At the r2SCAN+rVV10 level, cubic VIr3(100) on an orthorhombic Li2PdO2(001) substrate (remark: this method failed a lab check: work of separation) shows a work of separation (WoS) of 1.69 J/m².
At the r2SCAN+rVV10 level, the Al(111)/Si3N4(0001) (β-silicon nitride type) interface (remark: this method failed its lab check) shows an interfacial cleavage energy of 1.55 J/m², a work of adhesion (lesser of the work of separation and twice the metal surface energy) of 1.55 J/m² and a contact angle (CA) of 60 degrees.
At the r2SCAN+rVV10 level, P3121 GaPO4(10-12) on F-43m NdPdBi(110) shows a work of separation (WoS) of 1.88 J/m², a shortest interatomic distance across the interface of 2.32 angstrom and a dipole-induced potential shift at the interface of 3.16 eV.
According to r2SCAN+rVV10, Im-3m Fe(100) on Amm2 BaTiO3(100) has a shortest interatomic distance across the interface of 1.90 angstrom and a dipole-induced potential shift at the interface of -1.14 eV.
According to r2SCAN+rVV10, tetragonal YVO4(100) on a rhombohedral Sb2Te3(0001) substrate has a work of separation (WoS) of 0.30 J/m², a shortest interatomic distance across the interface of 3.11 angstrom and a dipole-induced potential shift at the interface of 0.11 eV.
At the r2SCAN with hybrid band edges level, a-Ga0.9Ta0.1O1.6 on top of GaN (remark: a learned potential made the glass; this method failed a lab check: barrier for electrons) shows a CBO (Ga0.9Ta0.1O1.6 relative to GaN) of 0.451 eV.
According to r2SCAN+rVV10, cubic Cu(111) on a hexagonal Nb2GaC(0001) substrate has a work of separation (WoS) of 4.28 J/m², a shortest interatomic distance across the interface of 2.48 angstrom and a ΔΦ (Cu relative to Nb2GaC) of 0.01 eV.
At the r²SCAN level, Tc3Sb on amorphous HfO2 (remark: a learned potential made the glass) shows a separated-electrode WF of 4.475 eV and a work of separation with slabs frozen at the interface geometry of 0.487 J/m².
At the r2SCAN+rVV10 with HSE06 band edges level, rhombohedral CaCN2(01-12) grown on tetragonal CuInSe2(103) shows a VBO (CaCN2 relative to CuInSe2) of -1.72 eV and a CBO (CaCN2 relative to CuInSe2) of 2.39 eV.
According to r2SCAN with HSE06 band edges, Cr on BAs(110) (remark: this method failed a lab check: a barrier's change between two contacts on one III–V crystal; this method failed a lab check: a barrier's change between two nitrides or other such compounds on Si or Ge) has an n-type SBH of 1.27 eV and a p-type SBH of 0.49 eV.
At the r²SCAN level, NiSi2 on Si(110), with segregated W shows an interfacial energy σ of 1.16 J/m².
At the r2SCAN+rVV10 level, monolayer h-BN contacted by Y(10-10) shows an unrelaxed interfacial cleavage energy of 0.802 J/m², a monolayer–substrate separation of 2.65 angstrom, a contact work function of 3.451 eV and a change in vacuum level upon adsorption of the 2D material of -0.913 eV.
At the r2SCAN with HSE06 band edges level, Er5Ga3 in contact with ZnO(0001) (remark: this method failed its lab check; 4f levels left out) shows an n-type SBH of -0.60 eV and a p-type SBH of 3.10 eV.
According to r2SCAN+rVV10 with HSE06 band edges, cubic GeTe(110) grown on tetragonal Pr2O2Te(103) (remark: 4f levels left out) has a VBO (GeTe relative to Pr2O2Te) of 0.58 eV and a CBO (GeTe relative to Pr2O2Te) of -1.39 eV.
At the r2SCAN+rVV10 level, orthorhombic Cr3C2(001) on a hexagonal HfB2(11-20) substrate shows a work of separation (WoS) of 5.41 J/m², a shortest interatomic distance across the interface of 1.72 angstrom and a ΔΦ (Cr3C2 relative to HfB2) of 0.30 eV.
According to r²SCAN, Ru3Ta on amorphous Al2O3 (remark: a learned potential made the glass; this method failed a lab check: effective work function on HfO₂) has an effective metal work function of 4.246 eV.
At the r2SCAN+rVV10 level, trigonal SiO2(10-10) on a W(110) [Im-3m] substrate (remark: this method missed its lab check) shows a cross-plane DC dielectric constant of the film of 4.59.
According to r2SCAN+rVV10, Ni(111) on Ga2O3(0001) (corundum structure) (remark: this method failed a lab check: a work of adhesion's change between two substrates) has an interfacial cleavage energy of 1.45 J/m², a work of adhesion (lesser of the work of separation and twice the metal surface energy) of 1.45 J/m² and a contact angle (CA) of 114 degrees.
At the r²SCAN level, ScPd2Ga in contact with ZnO(0001) shows an interfacial energy σ of -2.69 J/m².
According to HSE06 with spin–orbit coupling, the interface of In0.25Ga0.75As0.375P0.625 with In0.4375Al0.5625As0.25P0.75, strained to AlAs0.4375P0.5625 (001) has a CBO (In0.4375Al0.5625As0.25P0.75 relative to In0.25Ga0.75As0.375P0.625) of -0.130 eV, a VBO (In0.25Ga0.75As0.375P0.625 relative to In0.4375Al0.5625As0.25P0.75) of 0.349 eV, a calculated bandgap of In0.25Ga0.75As0.375P0.625 of 1.732 eV and a calculated bandgap of In0.4375Al0.5625As0.25P0.75 of 1.951 eV.
At the r2SCAN with HSE06 band edges level, largely disordered PbZn/a-Al2O3, with 4.5 O/nm² at the interface (remark: a learned potential made the glass; doubtful) shows a p-type SBH of 3.62 eV.
According to r2SCAN+rVV10, two-layer SnS has a reversible work of separation per unit interface area of 0.482 J/m², a k_s of 50.6 GPa/nm and a vdW gap between facing atomic planes of 2.688 angstrom.
According to a dielectric-dependent hybrid with spin–orbit coupling, the interface of Ca0.5Pb0.5Hf0.5Ti0.5O3 with BaZr0.25Ti0.75O3, strained to Ca0.5Pb0.5Hf0.5Ti0.5O3 (001) (remark: this method failed a lab check: barrier for electrons) has a CBO (BaZr0.25Ti0.75O3 relative to Ca0.5Pb0.5Hf0.5Ti0.5O3) of -0.836 eV.
According to r2SCAN with HSE06 band edges, NiSb in contact with 3C-SiC(110) (remark: this method failed its lab check) has an n-type SBH of 0.74 eV and a p-type SBH of 1.48 eV.